formula; case; theory; remark; quadrupole coupling C_Q of ²H [MHz]; field-gradient asymmetry η
amorphous InGaZnO4 of low density (4.75 g/cm³); "H atom (neighbours Zn at 1.78 Å (which has 4 O), In at 1.84 Å (4 O); nearest O at 2.58 and 2.61 Å) at an O vacancy holding two H (charge 0; as two H on metals; the missing O was bonded to 2 In and 1 Zn; nearest metals In at 2.1 Å, In at 2.5 Å, Zn at 2.5 Å, Zn at 2.6 Å and Zn at 3.7 Å)"; HSE06 on r2SCAN geometries; "such values missed their lab check, which had only other elements; a learned potential made the glass"; 0.045; 0.69